{"formula": "TiNb2Al9", "sg": "C2/m", "case": "neutral niobium vacancy (VNb), 36 atoms per supercell", "xc": "AM05", "DOS within ~0.4 eV of E_F [states/eV per atom]": 0.301}
{"formula": "GeSiO4", "sg": "C2221", "case": "(110) surface, slab thickness = 15.2 Å", "xc": "HSE06@PBE", "VBM depth below vacuum [eV]": 9.63}
{"formula": "Mn2NiPd3Ge3", "sg": "Amm2", "xc": "AM05", "net magnetization [μB per atom]": 0.74}
{"formula": "GaVC2", "sg": "P63mc", "case": "(11-20) surface, 5.0 Å film", "xc": "DFT (PBEsol)", "mean nearest-neighbour (NN) spacing [angstrom]": 1.883, "slab thickness between the outermost nuclei [angstrom]": 3.464, "shortest interatomic contact [angstrom]": 1.807}
{"formula": "WSSe", "sg": "R3m", "case": "freestanding sheet, 2-layer stack", "xc": "PBE+D3(BJ)", "cleavage energy [J/m²]": 0.63}
{"formula": "ZrTi3O8", "sg": "Cm", "case": "neutral O vacancy (site 7 of 8), 36-atom cell", "xc": "vdW-DF-C09", "remark": "doubtful", "net spin magnetisation per cell [μ_B]": 0.314, "max. atomic spin moment m_s [μ_B]": 0.134}
{"formula": "HfTa2Si6", "sg": "C222", "case": "(001) surface, slab thickness = 19.9 Å", "xc": "r2SCAN meta-GGA", "γ_surf [J/m²]": 2.51}
{"formula": "HfSnS4", "sg": "P3m1", "case": "sulfur-site phosphorus (PS) (site 1 of 4), 1/16 substitution", "xc": "DFT-LDA", "remark": "doubtful", "net spin magnetisation per cell [μ_B]": 0.140, "max. atomic spin moment m_s [μ_B]": 0.017}
{"formula": "NiCuAl3", "sg": "P3m1", "case": "(11-20) surface, slab thickness = 6.1 Å", "xc": "DFT-LDA", "vacuum work function [eV]": 4.79}
{"formula": "In2TeSe", "case": "freestanding sheet", "xc": "DFT (PBE)", "remark": "doubtful", "VBM depth below vacuum [eV]": 5.43}
{"formula": "InTe", "sg": "P63/mmc", "case": "sheet, 1 layer", "xc": "DFT-LDA", "remark": "doubtful: it includes the strain energy of another functional's geometry", "formation energy [eV per atom]": -0.22}
{"formula": "CdZnSSe", "sg": "Pmc21", "case": "neutral antisite selenium on the sulfur sublattice (SeS), 32-atom supercell, referenced to the pure elements", "xc": "DFT (PBEsol)", "defect formation enthalpy ΔH_f [eV]": 0.19}
{"formula": "NiFe", "case": "(101)-cut slab, roughly 8 angstroms thick", "xc": "DFT (PBE)", "net magnetization [μB per atom]": 1.70}
{"formula": "LiMg2", "sg": "P63/mmc", "case": "(0001) surface, slab thickness = 7.6 Å", "xc": "r2SCAN+D3(BJ)", "vacuum work function [eV]": 3.87}
{"formula": "W2MoSi6", "sg": "C2/m", "case": "(100) surface, slab thickness = 5.9 Å", "xc": "DFT (PBEsol)", "mean nearest-neighbour (NN) spacing [angstrom]": 2.427, "slab thickness between the outermost nuclei [angstrom]": 5.402, "shortest interatomic contact [angstrom]": 2.335}
{"formula": "Bi2Te3-type In2Te3", "sg": "R-3m", "case": "freestanding sheet, 2-layer stack", "xc": "PBE+D3(BJ)", "cleavage energy [J/m²]": 0.53}
{"formula": "Mg3SSe2", "sg": "I-4m2", "case": "(100) surface, slab thickness = 6.2 Å", "xc": "DFT (PBEsol)", "VBM depth below vacuum [eV]": 5.89}
{"formula": "rock salt CdO", "case": "oxygen-site phosphorus (PO), 1/16 substitution", "xc": "DFT (PBE)", "remark": "doubtful: the moment doesn't fit the electron count, so bands are partly filled on this k-mesh", "net spin magnetisation per cell [μ_B]": 0.852, "max. atomic spin moment m_s [μ_B]": 0.139}
{"formula": "In2AlSbAs2", "sg": "P3m1", "case": "(11-20) surface, slab thickness = 6.6 Å", "xc": "PBE+D3(BJ)", "electron affinity [eV]": 4.49}
{"formula": "ZrTiO4", "sg": "P21", "xc": "DFT (PBEsol)", "atomic volume [Å³ per atom]": 10.6}
{"formula": "Si4Ge3C", "sg": "P-43m", "case": "neutral germanium vacancy (VGe), 32 atoms per supercell", "xc": "DFT-LDA", "DOS within ~0.4 eV of E_F [states/eV per atom]": 0.246}
{"formula": "Ta3Nb2C5", "sg": "I4/mmm", "xc": "WC", "remark": "doubtful", "DOS within ~0.4 eV of E_F [states/eV per atom]": 0.329}
{"formula": "Al3B5N8", "sg": "Cm", "case": "neutral B vacancy (site 4 of 5), 32-atom cell, from the pure elements", "xc": "DFT (PBE)", "remark": "doubtful: it includes the strain energy of another functional's geometry", "defect formation enthalpy ΔH_f [eV]": 7.25}
{"formula": "YThP4", "sg": "Pmn21", "xc": "r2SCAN meta-GGA", "atomic volume [Å³ per atom]": 20.6}